Calculated properties

At the TM level, Zn₂Al₂Se₅ (P3̄m1) shows an electron band mass of 0.31 m0.

At the DFT (LDA) level, LiZrIrSn (F4̄3m) shows an electron band mass of 0.51 m0.

At the MS1 level, NaAu₃HfTe₄ (P4̄3m) shows an electron band mass of 0.12 m0.

According to HISS+SOC, MgAu₂SnTe₄ (I4̄) has an electron band mass of 0.05 m0.

According to DFT-r2SCAN, ordered Hg₀.₂₅Mg₀.₇₅S₀.₅Te₀.₅ (P3m1) has an electron band mass of 0.17 m0.

According to r2SCAN+D3(BJ), aluminum niobate (I4̄m2) (initialized in the I4̄m2 phase) (remark: doubtful) has an electron band mass of 0.57 m0.

At the r2SCAN+rVV10 level, ordered Hg₀.₂₅Mg₀.₇₅O (P4̄m2) shows an electron band mass of 0.33 m0.

At the DFT-PBEsol level, ordered Ga₀.₂Al₀.₈As₀.₈P₀.₂ (I4̄m2) (remark: doubtful) shows an electron band mass of 0.33 m0.